DFT results

Compound  Symmetry  Case  Functional  Remark  Near-Fermi-level density of states (DOS, window half-width ≈ 0.2 eV) [states/eV per atom]
monoclinic Mn₂Fe intermetallic  C2/c  (001) face, d_slab = 5.9 Å  DFT-r2SCAN  doubtful  1.693
tetragonal Ir₈Ni intermetallic  I4/mmm  (110) face, d_slab = 11.4 Å  DFT-r2SCAN  -  1.206
hexagonal strontium gallium silicide (SrGaSi)  P6̄m2  (112̄0) face, d_slab = 4.2 Å  HSE12s  doubtful  0.848
monoclinic cerium cobalt carbide (CeCoC₂)  Cc  (010) face, d_slab = 13.0 Å  DFT-r2SCAN  -  1.273
monoclinic Pd₂Au₆Al intermetallic  C2/m  (110) face, d_slab = 11.6 Å  DFT-r2SCAN  -  0.335
tetragonal yttrium ruthenium germanide (YRu₂Ge₂)  I4/mmm  -  DFT-HSE06  -  0.358
tetragonal yttrium scandium antimonide (YSc₂Sb₃)  I4/mmm  (100) face, d_slab = 6.3 Å  DFT (LDA)  doubtful  0.552
Y₃PtIn₃Sn₂ intermetallic  -  (101̄0) thin film, approximately 13 Å thick, indexed in the ordered unit cell, with Pb on the outermost Sn sites  DFT-PBEsol  -  0.347
Ni2CuAl2  R3m  -  DFT-HSE06  -  0.299
orthorhombic titanium niobium boride (Ti₂NbB₄)  Immm  (010) face, d_slab = 8.1 Å  v2-sregTM  -  0.525
tetragonal Ti₅Ru₃ intermetallic  P4/mmm  (110) face, d_slab = 8.6 Å  DFT-r2SCAN  -  0.667
WNi2Cu  P4/mmm  (110) surface, 5.6 Å film  DFT-r2SCAN  -  0.602
orthorhombic NSiZr₃  Cmcm  (100) face, d_slab = 3.4 Å  DFT-PBEsol  -  0.929
hexagonal Mg₄In₃ intermetallic  P6₃/m  (0001) face, d_slab = 10.6 Å  DFT-HSE06  doubtful  0.259
Ti6CN2  P42/mnm  (001) surface, 4.6 Å film  r²SCAN+D3(BJ)-ATM  -  1.057
hexagonal Hf₃PdNi₂Al₃ intermetallic  P6̄2m  (101̄0) face, d_slab = 12.0 Å  DFT-r2SCAN  -  0.520